| Crystal | Space group | System | Method | Result |
|---|---|---|---|---|
| Ti6O | P-31c, #163 | +2% biaxial strain in the (0001) plane, other dimensions held | SevenNet-0 (machine-learned potential) | E(ε) − E(0) 9.360 meV atom⁻¹; mean in-plane stress (negative in compression) 4.762 GPa |
| andalusite (Al2SiO5) | - | +1.8% shear strain between [100] and [001] | PET-MAD-S 1.6 (machine-learned potential) | E(ε) − E(0) 0.875 meV atom⁻¹; shearing stress 1.437 GPa |
| ilmenite CdSnO3 | - | +1% uniaxial strain along [11-20] | DFT (r2SCAN) | E(ε) − E(0) 0.729 meV atom⁻¹; σ (uniaxial, tension positive) 1.798 GPa |
| SbOBr | P4/nmm, #129 | +4.5% biaxial strain in the (001) plane | r2SCAN+D3(BJ) | E(ε) − E(0) 38.09 meV atom⁻¹; mean in-plane stress (negative in compression) 6.540 GPa |
| trigonal Se | P3_121, #152 | +1.5% uniaxial strain along [11-20] | vdW-DF2 | E(ε) − E(0) 0.173 meV atom⁻¹; σ (uniaxial, tension positive) 0.147 GPa |
| Zr2AgNi3In2 | P-4m2, #115 | +3% uniaxial strain along [001] | PET-OMat-S (machine-learned potential) | E(ε) − E(0) 2.422 meV atom⁻¹; σ (uniaxial, tension positive) 1.525 GPa |
| ordered Mg0.125Zn0.875O | Cm, #8 | -0.8% biaxial strain in the (100) plane | rigid-ion Morse (force field) | E(ε) − E(0) 0.854 meV atom⁻¹; mean in-plane stress (negative in compression) -1.473 GPa |
| LiMgLa2Ru2Si4 | C222, #21 | +1.5% biaxial strain in the (001) plane | SevenNet-l3i5 (machine-learned potential) | E(ε) − E(0) 3.318 meV atom⁻¹; mean in-plane stress (negative in compression) 1.927 GPa |